Formula	Space group	Functional	Result
Eu6IO12	R-3	HSE06 hybrid DFT	calculated band gap 0.0 eV
K2MnSnI6	R-3	r2SCAN+U+rVV10	quadrupole coupling size (Mn) 2.53 MHz; highest NQR line (Mn) 0.758 MHz; field gradient Vzz (Sn) 1.14 ×10²¹ V/m²; field gradient's asymmetry (Sn) 0.11; field gradient Vzz (I) 32.1 ×10²¹ V/m²; field gradient's asymmetry (I) 0.15
ordered Mg0.75Cd0.25Te	P-43m, no. 215	r2SCAN+rVV10	distance to the next valence band 0.00 eV
UCaO3	Pmma, no. 51	r2SCAN+U shifted to the HSE06 gap	refractive index at 589 nm (along a) 2.14; refractive index at 589 nm (along b) 2.30; refractive index at 589 nm (along c) 2.11
Ti2IBrCl2	Pmn21	r2SCAN+U+rVV10	electron mass (along a) 4.2 m_e; electron mass (along b) 6.4 m_e
AcSeS	P21/c, no. 14	r2SCAN+rVV10	quadrupole coupling size (S) 4.86 MHz; highest NQR line (S) 2.61 MHz
Zn3TeSe2	Cc, no. 9	r2SCAN+rVV10	bulk modulus 62 GPa
SnSr2Te2S2	P21/m, no. 11	r2SCAN+rVV10	mean Bader basin volume (Sr) 20.1 Å³; mean Bader basin volume (Sn) 20.1 Å³; mean Bader basin volume (Te) 44.8 Å³; mean Bader basin volume (S) 30.7 Å³
CsNiVBr6	C2	r2SCAN+U+rVV10	site moments (Ni) 1.63 μB; site moments (V) -1.85 μB
V2RhC	P63/mmc	r2SCAN meta-GGA	interband ε2 (3 eV) 16; interband ε2 (5 eV) 11
Ni4CoV3	I4/mmm, no. 139	r2SCAN meta-GGA	log moment slope with log volume 2.24; hydrostatic bulk modulus 219 GPa
CoLa2C4	Ibam, no. 72	r2SCAN meta-GGA	magnetic moment 0.1 μB per atom
InHo	Pm-3m, no. 221	r2SCAN meta-GGA	interband ε2 (0.5 eV) 7.3; interband ε2 (0.75 eV) 15; interband ε2 (1 eV) 33; interband ε2 (1.25 eV) 45; interband ε2 (1.5 eV) 36; interband ε2 (2 eV) 26
GdBa2Cl7	P21/c, no. 14	HSE06 hybrid DFT	calculated least direct gap 6.03 eV
Bi2CaO6	P42/mnm, no. 136	r2SCAN meta-GGA	mean Bader basin volume (Ca) 11.3 Å³; mean Bader basin volume (Bi) 13.0 Å³; mean Bader basin volume (O) 14.9 Å³
ordered Hf0.5Zr0.5As0.5P0.5	P63mc, no. 186	r2SCAN meta-GGA	shear modulus 85.0 GPa; Young's modulus 212 GPa; Poisson ratio 0.25; density 8.17 g/cm³; hydrostatic bulk modulus 139 GPa; universal anisotropy index 0.59
NpLa2Tl3Se6	C2/m, no. 12	r2SCAN+rVV10	distance to the next valence band of its spin 0.00 eV
HgAg2GeS4	Pc, no. 7	r2SCAN meta-GGA	mean Bader basin volume (Ag) 22.2 Å³; mean Bader basin volume (Hg) 24.6 Å³; mean Bader basin volume (Ge) 13.2 Å³; mean Bader basin volume (S) 25.8 Å³
CoZr6Ge2	P-62m, no. 189	r2SCAN meta-GGA	site moments (Co) 0.24 μB
Cu2La2O2TeS	P4mm, no. 99	r2SCAN meta-GGA	field gradient Vzz (Cu) -1.35 ×10²¹ V/m²; field gradient's asymmetry (Cu) 0.85; quadrupole coupling size (Cu) 7.17 MHz; highest NQR line (Cu) 4.00 MHz; field gradient Vzz (O) 0.64 ×10²¹ V/m²; field gradient's asymmetry (O) 0.76
Ga2Rh4Y	Pnma, no. 62	r2SCAN meta-GGA	mean Bader charge (Y) 1.75 e; mean Bader charge (Rh) -0.66 e; mean Bader charge (Ga) 0.44 e
Cd2Gd	P6/mmm, no. 191	r2SCAN meta-GGA	magnetisation 1.22 T; spin polarisation at Fermi level 26 %
Ni2BiK3O6	C2/m, no. 12	r2SCAN+U shifted to the HSE06 gap	onset of direct absorption at 1 per μm 3.53 eV; calculated onset above band gap 0.71 eV; onset of direct absorption at 10 per μm 4.11 eV; direct absorption at 589 nm 0.00 per μm; efficiency of an ideal solar cell 0.5 μm thick by direct absorption 1.6 %
EuNaFr2Cl6	Fm-3m, no. 225	r2SCAN+rVV10	magnetisation 0.22 T
SnHg3H4	P-1, no. 2	r2SCAN meta-GGA	colour CIELAB (L*) 81; colour CIELAB (a*) 11; colour CIELAB (b*) 2; colour CIELAB (C*) 11
CuNaI2Br6	P-1, no. 2	r2SCAN+rVV10	distance to the next valence band 0.16 eV
MnMg14Sb	P-6m2, no. 187	r2SCAN meta-GGA	volume 22 Å³ per atom
Ir2Th3Ge4	C2/m, no. 12	r2SCAN meta-GGA	mean Bader basin volume (Th) 22.2 Å³; mean Bader basin volume (Ir) 24.8 Å³; mean Bader basin volume (Ge) 20.1 Å³
Cr3NiY4O12	P-1, no. 2	r2SCAN+U	electrons per atom (filled shells, Y 4d) 1.2; band centre from the valence band top (filled shells, Y 4d) -3.84 eV; electrons per atom (filled shells, Ni 3d) 8.2; band centre from the valence band top (filled shells, Ni 3d) -3.36 eV; electrons per atom (filled shells, Cr 3d) 4.1; band centre from the valence band top (filled shells, Cr 3d) -2.74 eV
CuYBaTe2Se	Cmcm, no. 63	r2SCAN+rVV10	field gradient Vzz (Se) 10.1 ×10²¹ V/m²; field gradient's asymmetry (Se) 0.58
CaMgAgGa	F-43m	r2SCAN meta-GGA	electrons per atom (filled shells, Ag 4d) 9.9; band centre from the Fermi level (filled shells, Ag 4d) -4.95 eV; electrons per atom (filled shells, Ga 4s) 1.6; band centre from the Fermi level (filled shells, Ga 4s) -5.89 eV; electrons per atom (filled shells, Ga 4p) 3.3; band centre from the Fermi level (filled shells, Ga 4p) -1.71 eV
Li2NpMo2O10	P-1	r2SCAN+U	energy above hull 0.0 meV/atom; density 4.44 g/cm³